Simulation summary

- Mg2Sc2Pt3 (space group R-3m), (10-11) surface, 11.6 Å film: GGA-PBEsol DOS within ~0.2 eV of EF 0.519 states/eV per atom
- MnNi3 (space group R-3m), (0001) surface plane, d_slab = 4.0 Å: r²SCAN DOS within ~0.2 eV of EF 0.699 states/eV per atom, spin polarization P close to the Fermi level -54.23 %, maximum local spin moment 3.940 Bohr magnetons
- AuCuIn (space group I4/mmm): GGA-PBEsol DOS within ~0.2 eV of EF 0.315 states/eV per atom
- ordered Zr0.5Ti0.5C (space group R-3m): HSE DOS within ~0.2 eV of EF 0.105 states/eV per atom
- Ti6CoCu (space group I4/mmm): HSE DOS within ~0.2 eV of EF 0.549 states/eV per atom
- Zr2MnRh (space group P4/mmm), (110) surface plane, d_slab = 4.5 Å: GGA-PBEsol (remark: doubtful: a missing or small moment may come from starting with too little spin, or none) DOS within ~0.2 eV of EF 0.959 states/eV per atom
- Ta7Ir6 (space group R-3m), (10-11) surface plane, d_slab = 4.5 Å: GGA-PBEsol DOS within ~0.2 eV of EF 1.252 states/eV per atom
- Rh5Si3 (space group Pbam), (010) surface, 10.1 Å film: WC DOS within ~0.2 eV of EF 0.587 states/eV per atom
- Zr3TaN2 (space group Cmcm), (010) surface plane, d_slab = 11.0 Å: HISS DOS within ~0.2 eV of EF 0.483 states/eV per atom
- WAg (space group Cmme): r²SCAN DOS within ~0.2 eV of EF 0.458 states/eV per atom, avg. Fermi velocity vF 5.928 10⁵ m/s
- Rh4InSn6 (space group I-42m), (100) surface plane, d_slab = 10.3 Å: vdW-DF2 DOS within ~0.2 eV of EF 0.482 states/eV per atom
- CuGaGe (space group F-43m), (110) surface plane, d_slab = 10.2 Å: HISS+SOC DOS within ~0.2 eV of EF 0.324 states/eV per atom
- Nb2CP (space group P63/mmc), (11-20) surface plane, d_slab = 4.9 Å: r²SCAN DOS within ~0.2 eV of EF 0.484 states/eV per atom
- Mg4RhNi (space group I422): GGA-PBEsol (remark: doubtful) DOS within ~0.2 eV of EF 0.494 states/eV per atom
- TaW6 (space group R-3), (10-10) surface, 3.4 Å film: r²SCAN DOS within ~0.2 eV of EF 1.057 states/eV per atom
- LaYPt2 (space group Amm2), (010) surface plane, d_slab = 3.8 Å: r2SCAN+D3(BJ)-ATM DOS within ~0.2 eV of EF 0.640 states/eV per atom
- Ta2NbP (space group Cmcm), (010) surface plane, d_slab = 14.4 Å: GGA-PBEsol DOS within ~0.2 eV of EF 0.697 states/eV per atom
- Pt3Cu2 (space group P-3m1), (10-10) surface, 7.0 Å film: GGA-PBEsol DOS within ~0.2 eV of EF 1.082 states/eV per atom
- HfZrAsP (space group P-3m1), (11-20) surface plane, d_slab = 7.4 Å: rev-vdW-DF2 DOS within ~0.2 eV of EF 0.599 states/eV per atom
- VNiGe (space group Pnma), (001) surface plane, d_slab = 3.5 Å: HSE DOS within ~0.2 eV of EF 0.365 states/eV per atom
- LaPtAuAl2, thin (100)-oriented layer, ~9 Å thick, indexed on the ordered crystal's axes, outermost Al replaced by Cd: MGGAC DOS within ~0.2 eV of EF 0.603 states/eV per atom
- ZrIrAs (space group P-62m), (10-10) surface plane, d_slab = 11.4 Å: HSE DOS within ~0.2 eV of EF 0.260 states/eV per atom
- Sr3Cu2Sn4 (space group C2/m): r²SCAN DOS within ~0.2 eV of EF 0.465 states/eV per atom
- NdTiGe (space group P4/nmm), (001) surface, 7.8 Å film: PBEsol+SOC (remark: doubtful: the run may have ended in a false, metastable or unconverged electronic or spin state) DOS within ~0.2 eV of EF 3.249 states/eV per atom, maximum local spin moment 3.107 Bohr magnetons, largest magnitude of the atomic orbital moment μL 2.702 Bohr magnetons